Simulation summary

Q: What does RPBE on r2SCAN+rVV10 geometries give for free-standing h-BN monolayer with one six-membered ring removed, plus one Re adatom (remark: the same calculation in r2SCAN+rVV10 missed its lab check)?
A: The energy of the lowest-energy site referenced to the adatom on the pristine sheet is -5.99 eV.

Task: estimate the HSE06+rVV10 on r2SCAN+rVV10 geometries result for Re adatom on free-standing single-layer 1H-MoS2 with a 21.8° tilt boundary of 5- and 7-fold rings containing Mo-Mo bonds (remark: the same calculation in r2SCAN+rVV10 missed its lab check).
Answer: energy of the lowest-energy site referenced to the adatom on the pristine sheet -4.93 eV

Task: estimate the HSE06+rVV10 on r2SCAN+rVV10 geometries result for one Re atom on suspended single-layer 1H-WS2 with two vertically aligned S vacancies, one per face (remark: the same calculation in r2SCAN+rVV10 missed its lab check).
Answer: energy of the lowest-energy site referenced to the adatom on the pristine sheet -3.44 eV and transition-state energy for passing through the sheet, relative to an adatom on the pristine sheet -0.42 eV

Q: What does RPBE on r2SCAN+rVV10 geometries give for one Re atom on free-standing graphene with a divacancy whose 4 rim atoms each carry one H (remark: the same calculation in r2SCAN+rVV10 missed its lab check; the highest hop lies on one face, not in the crossing)?
A: The transition-state energy for passing through the sheet, relative to an adatom on the pristine sheet is -0.11 eV.